DFT results

CrMnFeGe (F-43m) by r2SCAN meta-GGA -> plasma frequency 3.28 eV, rms Fermi velocity 2.90 ×10⁵ m/s, resistivity times mean free path 14.1 ×10⁻¹⁶ Ω m², spin polarisation of current 88 %
SrPtGa3 (I4mm) by r2SCAN meta-GGA -> plasma frequency 5.66 eV, rms Fermi velocity 7.85 ×10⁵ m/s, resistivity times mean free path 12.7 ×10⁻¹⁶ Ω m², lowest plasma frequency 5.05 eV, highest plasma frequency 5.94 eV, resistivity times mean free path along best axis 11.2 ×10⁻¹⁶ Ω m²
Ni9PtGe2 (P4/mmm) by r2SCAN meta-GGA -> plasma frequency 3.34 eV, rms Fermi velocity 2.03 ×10⁵ m/s, resistivity times mean free path 12.2 ×10⁻¹⁶ Ω m², lowest plasma frequency 2.98 eV, highest plasma frequency 3.51 eV, resistivity times mean free path along best axis 11.0 ×10⁻¹⁶ Ω m²
Zr6C2NS3 (C2/m) by r2SCAN meta-GGA -> plasma frequency 3.99 eV, rms Fermi velocity 4.17 ×10⁵ m/s, resistivity times mean free path 14.1 ×10⁻¹⁶ Ω m², lowest plasma frequency 1.41 eV, highest plasma frequency 4.83 eV, resistivity times mean free path along best axis 9.90 ×10⁻¹⁶ Ω m²